formula	symmetry	case	functional	remark	result
GaInZnO$_4$	No. 160	point defect P$_{In}$, ordered structure, +2 charge state	DFT-HSE06	its small supercell probably lowers the symmetry	distance from P to O (the 2 nearest O) 1.76 Å; stretching force constant between P and O (the 2 nearest O) 1.9 eV/Å²; distance from P to O (the 3rd to 4th nearest O) 1.78 Å; stretching force constant between P and O (the 3rd to 4th nearest O) 1.3 eV/Å²; distance from P to O (the 5th nearest O) 1.78 Å; stretching force constant between P and O (the 5th nearest O) 0.7 eV/Å²
alpha-Al2O3	R-3c	P on O's site, charge +5, P relaxed off the site, like an interstitial beside a vacancy	DFT-r2SCAN	-	distance from P to O (the 2 nearest O among the neighbors of P and of its starting site) 1.54 Å; stretching force constant between P and O (the 2 nearest O among the neighbors of P and of its starting site) 35.3 eV/Å²; distance from P to Al (the 2 nearest Al among the neighbors of P and of its starting site) 2.89 Å; stretching force constant between P and Al (the 2 nearest Al among the neighbors of P and of its starting site) 3.5 eV/Å²; distance from P to Al (the 3rd to 4th nearest Al among the neighbors of P and of its starting site) 2.91 Å; stretching force constant between P and Al (the 3rd to 4th nearest Al among the neighbors of P and of its starting site) 1.9 eV/Å²
B4 ZnO	-	point defect P$_{Zn}$, q = +3	DFT-HSE06	-	distance from P to O (the 4 nearest O) 1.56 Å; stretching force constant between P and O (the 4 nearest O) 25.9 eV/Å²
β-Ga2O3	C2/m	P on O's site, threefold (two tetrahedral Ga neighbors) O site, charge +1, P relaxed off the site	DFT-PBEsol	-	distance from P to O (the nearest O among the neighbors of P and of its starting site) 1.74 Å; stretching force constant between P and O (the nearest O among the neighbors of P and of its starting site) 12.7 eV/Å²; distance from P to Ga (the 2 nearest Ga among the neighbors of P and of its starting site) 2.22 Å; stretching force constant between P and Ga (the 2 nearest Ga among the neighbors of P and of its starting site) 12.5 eV/Å²; distance from P to Ga (the 3rd nearest Ga among the neighbors of P and of its starting site) 2.24 Å; stretching force constant between P and Ga (the 3rd nearest Ga among the neighbors of P and of its starting site) 11.9 eV/Å²